First-principles data

| Crystal | Space group | Functional | Result | experimental value |
|---|---|---|---|---|
| Mg8B5N10I | Imma | r2SCAN shifted to the HSE06 gap | refractive index at 589 nm (along a) 2.01; refractive index at 589 nm (along b) 1.75; refractive index at 589 nm (along c) 1.75 | - |
| Na7O2I3 | Cmmm | r2SCAN+rVV10 shifted to the HSE06 gap | refractive index at 589 nm (along a) 1.84; refractive index at 589 nm (along b) 1.84; refractive index at 589 nm (along c) 1.85 | - |
| Na3Sr3Bi2Sb (sodium strontium bismuth antimonide) | P-62m | r2SCAN+rVV10 shifted to the HSE06 gap | refractive index at 589 nm (across c) 4.19; refractive index at 589 nm (along c) 3.68 | - |
| KSbCl4 | C2/c | r2SCAN+rVV10 shifted to the HSE06 gap | refractive index at 589 nm (along b) 1.86; refractive index at 589 nm (nearly perpendicular to the ab plane) 1.95; refractive index at 589 nm (at 5° from a) 2.06 | - |
| InGeNbO6 | P4_2nm | r2SCAN shifted to the HSE06 gap | refractive index at 589 nm (across c) 2.15; refractive index at 589 nm (along c) 2.22 | - |
| La4FeO8 (lanthanum iron oxide) | Cmmm | r2SCAN+U shifted to the HSE06 gap | refractive index at 589 nm (along a) 2.31; refractive index at 589 nm (along b) 2.27; refractive index at 589 nm (along c) 2.30 | - |
| C18H16 | P2_1/c | r2SCAN+rVV10 shifted to the HSE06 gap | refractive index at 589 nm (along b) 1.66; refractive index at 589 nm (at 40° from a) 1.85; refractive index at 589 nm (at 45° from c) 4.36 | - |
| Ba2Hf3S8 (barium hafnium sulfide) | C2/m | r2SCAN+rVV10 shifted to the HSE06 gap | refractive index at 589 nm (at 6° from a) 2.51; refractive index at 589 nm (nearly perpendicular to the ab plane) 2.62; refractive index at 589 nm (along b) 2.66 | - |
| Fe3Ge2O8 | P2_1/c | r2SCAN+U shifted to the HSE06 gap | refractive index at 589 nm (at 23° from c) 1.78; refractive index at 589 nm (along b) 2.11; refractive index at 589 nm (at 51° from a) 2.17 | - |
| C30H18N6O4S12 | P-1 | r2SCAN+rVV10 shifted to the HSE06 gap | refractive index at 589 nm (along b) 1.86; refractive index at 589 nm (at 6° from c) 2.30; refractive index at 589 nm (nearly perpendicular to the bc plane) 3.19 | - |
| C3H8ClNO2 | P2_12_12_1 | r2SCAN+rVV10 shifted to the HSE06 gap | refractive index at 589 nm (along a) 1.56; refractive index at 589 nm (along b) 1.56; refractive index at 589 nm (along c) 1.54 | - |
| FeVO4 | C2/m | r2SCAN+U shifted to the HSE06 gap | refractive index at 589 nm (at 20° from c) 2.40; refractive index at 589 nm (at 46° from a) 2.60; refractive index at 589 nm (at 28° from b) 2.61 | - |
| TaSe2 (tantalum selenide) | Pm | r2SCAN+rVV10 shifted to the HSE06 gap | refractive index at 589 nm (nearly perpendicular to the bc plane) 2.77; refractive index at 589 nm (at 5° from c) 2.81; refractive index at 589 nm (along b) 3.17 | - |
| Li3AgBr4 (lithium silver bromide) | Pmn2_1 | r2SCAN+rVV10 shifted to the HSE06 gap | refractive index at 589 nm (along a) 1.77; refractive index at 589 nm (along b) 1.77; refractive index at 589 nm (along c) 1.78 | - |
| CaMn2As2 (calcium manganese arsenide) | I4/mmm | r2SCAN shifted to the HSE06 gap | refractive index at 589 nm (across c) 3.75; refractive index at 589 nm (along c) 4.47 | - |
| TlYBr4 | C2/m | r2SCAN+rVV10 shifted to the HSE06 gap | refractive index at 589 nm (perpendicular to the bc plane) 1.97; refractive index at 589 nm (along b) 2.01; refractive index at 589 nm (along c) 2.10 | - |
| Ca5FeSi6O18 | P-1 | r2SCAN+U shifted to the HSE06 gap | refractive index at 589 nm (at 39° from b) 1.67; refractive index at 589 nm (at 5° from a) 1.68; refractive index at 589 nm (at 53° from c) 1.68 | - |
| C13H17ClN4O3 | P-1 | r2SCAN+rVV10 shifted to the HSE06 gap | refractive index at 589 nm (at 30° from a) 1.60; refractive index at 589 nm (at 28° from c) 1.89; refractive index at 589 nm (at 14° from b) 2.10 | - |
| GaSnI2Cl | Cmcm | r2SCAN+rVV10 shifted to the HSE06 gap | refractive index at 589 nm (along a) 3.08; refractive index at 589 nm (along b) 2.98; refractive index at 589 nm (along c) 2.65 | - |
| Sr3CaI8 (strontium calcium iodide) | R-3m | r2SCAN+rVV10 shifted to the HSE06 gap | refractive index at 589 nm (across c) 1.94; refractive index at 589 nm (along c) 1.92 | - |
| LiY2AgSe4 (lithium yttrium silver selenide) | P2/m | r2SCAN shifted to the HSE06 gap | refractive index at 589 nm (perpendicular to the bc plane) 2.67; refractive index at 589 nm (along c) 2.81; refractive index at 589 nm (along b) 2.81 | - |
| PrAs2 (praseodymium arsenide) | P2_1/c | r2SCAN shifted to the HSE06 gap | refractive index at 589 nm (nearly perpendicular to the bc plane) 4.10; refractive index at 589 nm (at 5° from c) 4.14; refractive index at 589 nm (along b) 4.51 | - |
| Na6BiF12 (sodium bismuth fluoride) | P-1 | r2SCAN shifted to the HSE06 gap | refractive index at 589 nm (at 37° from a) 1.43; refractive index at 589 nm (at 41° from c) 1.46; refractive index at 589 nm (at 47° from b) 1.81 | - |
| Cs2BaPb2S4 (cesium barium lead sulfide) | C2/m | r2SCAN+rVV10 shifted to the HSE06 gap | refractive index at 589 nm (at 43° from c) 2.48; refractive index at 589 nm (at 15° from a) 2.64; refractive index at 589 nm (along b) 2.74 | - |
| orthorhombic RbClO4 | - | r2SCAN shifted to the HSE06 gap | refractive index at 589 nm (along a) 1.56; refractive index at 589 nm (along b) 1.55; refractive index at 589 nm (along c) 1.55 | refractive index 1.4701 (at 589 nm) |
| Ca2InRuO6 (calcium indium ruthenium oxide) | C2/m | r2SCAN shifted to the HSE06 gap | refractive index at 589 nm (at 29° from c) 2.40; refractive index at 589 nm (at 29° from b) 2.44; refractive index at 589 nm (at 61° from c) 2.48 | - |
| Ca2V(PO4)(P2O7) | P2_1/c | r2SCAN+U shifted to the HSE06 gap | refractive index at 589 nm (at 4° from a) 1.69; refractive index at 589 nm (along b) 1.71; refractive index at 589 nm (nearly perpendicular to the ab plane) 1.73 | - |
| LiYb2OsO6 (lithium ytterbium osmium oxide) | P2_1/c | r2SCAN shifted to the HSE06 gap | refractive index at 589 nm (at 7° from a) 2.39; refractive index at 589 nm (nearly perpendicular to the ab plane) 2.77; refractive index at 589 nm (along b) 3.51 | - |
| K2AgNbO4 (potassium silver niobium oxide) | I-4 | r2SCAN shifted to the HSE06 gap | refractive index at 589 nm (across c) 1.84; refractive index at 589 nm (along c) 1.83 | - |
| Rb3KAu2As2 (rubidium potassium gold arsenide) | Pm | r2SCAN+rVV10 shifted to the HSE06 gap | refractive index at 589 nm (at 35° from a) 2.63; refractive index at 589 nm (at 51° from c) 3.46; refractive index at 589 nm (along b) 3.49 | - |
| C16H22N8NiO10 | P-1 | r2SCAN+rVV10 shifted to the HSE06 gap | refractive index at 589 nm (at 27° from b) 1.50; refractive index at 589 nm (at 38° from a) 1.80; refractive index at 589 nm (at 35° from c) 1.96 | - |
| MgMn4Si8O22 | P-1 | r2SCAN+U shifted to the HSE06 gap | refractive index at 589 nm (at 32° from a) 0.25; refractive index at 589 nm (at 45° from b) 1.66; refractive index at 589 nm (at 51° from b) 1.71 | - |